* V5Cr3, (110) film, about 8 Å thick: MS1 work function 4.75 eV
* TiZr2Ge2 [#127], (101) facet, 11.6 Å film: HSE06 hybrid DFT work function 3.72 eV
* GaPdY2 [#225], (110) facet, 12.4 Å film: HSE06 hybrid DFT work function 3.46 eV
* Al2Ga2Mn3 [#12], (100) facet, 8.1 Å film: HISS work function 4.64 eV
* W6Ta5Ti [#71], (001) facet, 6.8 Å film: vdW-DF2 work function 4.46 eV
* GaCuV2 [#11], (010) facet, 9.4 Å film: r2SCAN+rVV10 work function 4.04 eV
* SrRuGa [P4/nmm], (101) surface, 3.8 Å film: optB88-vdW work function 3.12 eV
* BiTiHf [#62], (001) facet, 9.1 Å film: r2SCAN+SOC work function 3.98 eV
* Rb2CrCl4 [I4/mmm], (100) surface, 9.9 Å film: TM (remark: doubtful) work function 3.05 eV
* CrMoC [#156], (11-20) facet, 5.9 Å film: HSE06 hybrid DFT (remark: doubtful) work function 4.09 eV
* ZrScN2 [#166], (10-10) facet, 9.2 Å film: DFT (PBEsol) work function 3.95 eV
* FeAsSe [#14], (010) facet, 8.7 Å film: DFT-LDA work function 4.76 eV
* GaSn2Bi [I-42d], (110) surface, 6.8 Å film: WC work function 4.15 eV
* Al4Ni2IrRu [#166], (11-20) facet, 4.1 Å film: r2SCAN meta-GGA work function 4.85 eV
* Sc2Ni3Zn [P63/mmc], (10-10) surface, 4.3 Å film: r2SCAN meta-GGA work function 3.50 eV
* ZnPtSr [#129], (100) facet, 8.7 Å film: HSE06 hybrid DFT work function 3.10 eV